crystal	symmetry	system	method	remark	result
Ge1 Pt2	No. 194	at 6 GPa	revPBE	-	mean density of states in a window of roughly ±0.2 eV centred on EF 0.596 states/eV per atom
B2 C1 Ce1 Ni2	No. 139	-	PBEsol	-	mean density of states in a window of roughly ±0.2 eV centred on EF 0.962 states/eV per atom
Co1 Ru2	No. 189	on the lattice of Ru2Pt	PBEsol	-	mean density of states in a window of roughly ±0.2 eV centred on EF 1.316 states/eV per atom; spin polarisation of the electronic states near the Fermi level -0.60 %; largest local spin magnetic moment μ_spin 1.096 μB; direction-averaged Drude plasma frequency 5.193 eV; ab-plane unscreened plasma frequency 5.014 eV; Drude ħω_p (c-axis component) 5.534 eV
F2 N2 Sn1 V1	No. 6	-	PBEsol	doubtful	mean density of states in a window of roughly ±0.2 eV centred on EF 0.121 states/eV per atom; spin polarisation of the electronic states near the Fermi level 83.32 %
Al1 Ni2 W1	No. 225	at 4 GPa	PBE	-	mean density of states in a window of roughly ±0.2 eV centred on EF 0.653 states/eV per atom
TaMoN2	P4/mmm	on the lattice of TaNbN2	TPSS	-	mean density of states in a window of roughly ±0.2 eV centred on EF 0.586 states/eV per atom; largest local spin magnetic moment μ_spin 0.000 μB
rock salt HfN	No. 225	-2.4% biaxial strain in the (001) plane	revPBE	-	mean density of states in a window of roughly ±0.2 eV centred on EF 0.305 states/eV per atom; average electron speed at the Fermi level 10.69 10⁵ m/s; E(ε) − E(0) 28.55 meV atom⁻¹; mean in-plane normal stress in the tension-positive convention -17.14 GPa
AuFeOS	R3m	+2.4% biaxial strain in the (0001) plane, other dimensions held	r2SCAN	doubtful: the average over energy may be far from the value at the Fermi level itself, and can even change the other way	mean density of states in a window of roughly ±0.2 eV centred on EF 0.447 states/eV per atom; average electron speed at the Fermi level 3.158 10⁵ m/s; spin polarisation of the electronic states near the Fermi level -38.49 %